First-principles data

crystal & case & functional & remark & result \\
\hline
Ru(0001), with a quarter layer of O in hcp hollows (2×2) & band of the antisymmetric deformation of CH3 bonded to In (mixed with the antisymmetric deformation of CH3 bonded to Ru; 4 modes per cell) at the reacting site after the step InMe3 → InMe2* + Me*, 1.0 nm² cell & DFT (PBEsol) & such values missed their lab check in r2SCAN+rVV10; another conformer than in r2SCAN+rVV10; the product may have lower forms & harmonic vibrational frequency (intensity-weighted average) 1371 cm-1 \\
diffusion of the pair of substitutional Al and a vacancy on Ti sites along the (011) twin boundary in C54 TiSi2 & cell setting with a < b < c & RPBE & not checked against measurements & segregation energy referenced to the identical defect in bulk TiSi$_2$ (negative values favor segregation) -0.89 eV \\